Simulation summary

According to r2SCAN, a Σ13(320) Cu grain boundary with S at interstitial site 1 has a segregation energy per defect of -1.12 eV and an excess volume of 0.862 Å.
According to r2SCAN (VASP, cutoff ev: 450, mesh ang: 32), the Co Σ19(331) GB with interstitial N at site 1 has a segregation energy per defect of -0.81 eV.
At the PET-MAD (a learned potential, grain ang: 18, relaxed ang: 12) level, the Ru (112̄2) GB with interstitial S (site 1) and two Ru vacancies (loose and tight sites) shows a segregation energy per defect of -1.02 eV and an excess volume of 1.14 Å.
At the r2SCAN level, the Ru (202̄3) GB with O interstitials at sites 1 and 3 shows a segregation energy per defect of -1.66 eV and an excess volume of 0.844 Å.
According to r2SCAN (VASP, on a learned potential's structure, grain ang: 15, mesh ang: 45, relaxed ang: 10), a (10-13) grain boundary in Ru with C in hole 1 and S for its roomy atom has a segregation energy per defect of -1.14 eV.
At the r2SCAN (VASP, on a learned potential's structure, cutoff ev: 450, mesh ang: 32) level, a (100) twist grain boundary (Σ = 5) in copper with a monovacancy on the large-volume site shows a segregation energy per defect of -0.746 eV and a boundary energy of 1.085 J/m².
At the r2SCAN (VASP, on a learned potential's structure, cutoff ev: 450, mesh ang: 32, semicore: True) level, a Σ5(310) molybdenum grain boundary with the atoms at its most open and most crowded sites removed shows a segregation energy per defect of -3.06 eV and a boundary energy of 1.854 J/m².
At the r2SCAN (our DFT code, on a learned potential's structure, mesh ang: 24) level, the Σ3(112) GB of W with H_i at site 3 and Si_W at the tight site shows a segregation energy per defect of -0.0600 eV.
At the PET-MAD (a learned potential) level, a Σ13(134) grain boundary in W with H in hole 2 shows a segregation energy per defect of -1.07 eV, a boundary energy of 1.63 J/m² and an excess volume of 0.339 Å.
At the r2SCAN (VASP, on a learned potential's structure, cutoff ev: 450, mesh ang: 32, semicore: True) level, a Σ5(210) CSL boundary in Mo decorated with O at interstice no. 2 shows a segregation energy per defect of -2.30 eV.
According to r2SCAN, a Σ5(310) grain boundary in Mo with B in hole 1 and C in hole 2, in a 2-fold cell has a segregation energy per defect of -2.65 eV, a boundary energy of -0.86 J/m² and an excess volume of 0.611 Å.
According to PET-MAD (a learned potential), the Cu Σ11(113) GB in a 3× cell co-doped with C (interstitial site 1 plus loose substitutional site) and S (tight substitutional site) has a segregation energy per defect of -0.61 eV and an excess volume of 1.08 Å.
At the PET-MAD (a learned potential) level, the Σ3(112) GB of Rh with P_i at site 1 and Cl_i at site 3 shows a segregation energy per defect of -1.47 eV, a boundary energy of -1.80 J/m² and an excess volume of 1.59 Å.
According to r2SCAN, Co Σ9(221) GB (2× cell) + S_i (site 1) + F_Co (tight site) has a segregation energy per defect of -1.27 eV, a boundary energy of 0.18 J/m², an excess volume of 0.896 Å and a specific resistance of 1.104 fΩ m².
According to LDA (VASP, on a learned potential's structure, mesh ang: 32), the C-doped Ru (101̄3) GB (interstitial site 1) has a segregation energy per defect of -1.28 eV.
According to r2SCAN (VASP, on a learned potential's structure, cutoff ev: 450, mesh ang: 32, semicore: True), the W Σ3(111) GB with P substituting for W at the tight site in a 2× supercell has a segregation energy per defect of -2.21 eV.